| Formula | Symmetry | System | Theory | Remark | Result | observed |
|---|---|---|---|---|---|---|
| trigonal Mg₅SnS₄Te₂ | P3m1 | - | HSE | - | ρ_calc 3.107 g/cm³; average nearest-neighbour interatomic distance 2.557 Å; cell length a 4.243 Å; c 21.38 Å; Sn-site bond length averaged over the 4 nearest neighbours 2.810 Å | - |
| orthorhombic Mg₂Cd₂ZnSe₅ | Imm2 | - | HSE | - | calculated E_g (direct) 2.384 eV; median photon energy of the optical transitions 6.524 eV | - |
| tetragonal Hf₆VCrMn₈ | I4/mmm | using the Ti₆VCrMn₈ cell parameters | PET-OMat-S (machine-learned potential) | - | Hill shear modulus 87.33 GPa; Young's modulus (Voigt–Reuss–Hill average) 238.0 GPa; single-crystal elastic constant C11 402.8 GPa; single-crystal elastic constant C12 270.6 GPa; single-crystal elastic constant C13 196.2 GPa; single-crystal elastic constant C33 468.6 GPa | - |
| Li3VO4 | I4/mmm | - | RPA@r²SCAN | doubtful: it includes the strain energy of another functional's geometry | formation enthalpy -2.3 eV atom⁻¹ | - |
| cubic Co₄P₆N₁₂S | I4̄3m | - | PET-OMat-S (machine-learned potential) | not the ground state | formation enthalpy -0.3 eV atom⁻¹ | - |
| cubic InSnBi | P4̄3m | using the AuSnBi cell parameters | r²SCAN+rVV10 | doubtful | density of electronic states g(E) within roughly 0.4 eV on either side of the Fermi level 0.487 states/eV per atom | - |
| tetragonal GaAlPSb | P4̄m2 | - | TASK | - | calculated E_g (direct) 1.270 eV | - |
| tetragonal W₃As₄ | I4/mmm | - | GGA-PBEsol | - | bulk modulus K 159 GPa | - |
| orthorhombic Ti₃SiGe | Cmcm | - | r²SCAN | - | ρ_calc 4.881 g/cm³; average nearest-neighbour interatomic distance 2.505 Å; cell length a 4.072 Å; b-axis length 9.388 Å; c 8.696 Å; Ge-site bond length averaged over the 6 nearest neighbours 2.500 Å | - |
| K2TaAlO6 | P4/mmm | P4/mmm order with 67% unlike pairs | TM | doubtful: it includes the strain energy of another functional's geometry | ΔE vs. Fm3̄m order 18.77 meV atom⁻¹ | - |
| NaLiScSbS4 | P2/m | - | GGA-PBEsol | - | m_e* 0.76 m_0 | - |
| cubic WSnO₄ | P2₁3 | - | r²SCAN | - | formation enthalpy -2.0 eV atom⁻¹ | WSnO4 (phase not stated): formation enthalpy = -1163 kJ/mol (298 K) |
| Pb3Zn2Te5 | R-3m | - | WC | - | density of electronic states g(E) within roughly 0.2 eV on either side of the Fermi level 0.100 states/eV per atom | - |
| rhombohedral InRhF₆ | R3̄ | - | PET-MAD-S 1.6 (machine-learned potential) | - | Hill shear modulus 27.36 GPa; Young's modulus (Voigt–Reuss–Hill average) 68.35 GPa; single-crystal elastic constant C11 70.83 GPa; single-crystal elastic constant C12 14.76 GPa; single-crystal elastic constant C13 41.83 GPa; single-crystal elastic constant C33 93.34 GPa | - |
| orthorhombic Sr₃Au₆Zn₃AlGa₂ | F222 | -0.5% biaxial strain parallel to (010) | r²SCAN | - | mean atomic volume 21 Å³ per atom | - |
| monoclinic KIBr | Cm | - | HISS | doubtful | hole effective mass (harmonic mean over directions) 0.275 m_0 | - |
| orthorhombic HfNb₂Pd₁₅Si₃ | Cmmm | -0.8% axial strain in the [010] direction | r²SCAN | - | mean atomic volume 15 Å³ per atom | - |
| Ti2ZnO | Cmcm | - | SevenNet-l3i5 (machine-learned potential) | - | mean atomic volume 13 Å³ per atom | - |
| CuNi2Se4 | C2/m | - | r²SCAN | - | ρ_calc 6.762 g/cm³; average nearest-neighbour interatomic distance 2.428 Å; cell length a 12.39 Å; b-axis length 3.643 Å; c 6.231 Å; lattice parameter β (conventional cell) 119.9 degrees | - |
| Hf5Si | Cmmm | at 5 GPa | GGA-PBEsol | doubtful: it relaxed to a cell whose proportions differ from the given one's by over 8% | density of electronic states g(E) within roughly 0.2 eV on either side of the Fermi level 1.088 states/eV per atom | - |
| tetragonal Ti₄CoAg | P4/mmm | - | PBEsol+DMFT | - | long-time d-shell moment in the paramagnet (maximum over sites) 0.322 Bohr magnetons; largest instantaneous d-shell moment m_inst 1.682 Bohr magnetons; mass enhancement m*/m 1.334 | - |
| hcp elemental magnesium | P6₃/mmc | under biaxial strain of +3% in the (0001) plane, other dimensions fixed | TPSS | doubtful | density of electronic states g(E) within roughly 0.2 eV on either side of the Fermi level 0.402 states/eV per atom; strain energy 10.49 meV atom⁻¹ | - |
| L12-ordered Fe₃Pt | - | - | r²SCAN | doubtful: this method may have relaxed the cell to another structure than the given one | formation enthalpy -0.2 eV atom⁻¹ | - |
| tetragonal Y₃Ta₂N₅O₂ | I4/mmm | - | GGA-PBEsol | - | mean atomic volume 13 Å³ per atom | - |
| orthorhombic Cd₃ZnSTeSe₂ | Amm2 | - | GGA-PBEsol | - | mean atomic volume 27 Å³ per atom | - |
| tetragonal GdAu₆Si₂ | P4/mmm | - | SevenNet-l3i5 (machine-learned potential) | without LO-TO splitting | maximum zone-center phonon frequency (no LO-TO splitting) 429 1/cm | - |
| cubic SnTiCl₆ | Fm3̄m | - | LDA | - | bulk modulus K 38 GPa | - |
| cubic PbSiO₄ | F4̄3m | using the SnSiO₄ cell parameters | HSE | - | average nearest-neighbour interatomic distance 1.634 Å; Pb-site bond length averaged over the 4 nearest neighbours 1.931 Å | - |
| cubic LiAlC₄N₄ | P4̄3m | - | WC | - | bulk modulus K 25 GPa | - |
| HgInAsS | R3m | - | SOGGA | without LO-TO splitting | maximum zone-center phonon frequency (no LO-TO splitting) 279 1/cm | - |
| monoclinic FeNb₂S₆ | Cc | - | HSE06+D3(BJ) | - | net magnetization 0.0 μB/atom | - |
| C6H2F4O2 | P21/c | at 0.5 GPa | HSE06+D3 | - | mean atomic volume 10 Å³ per atom | - |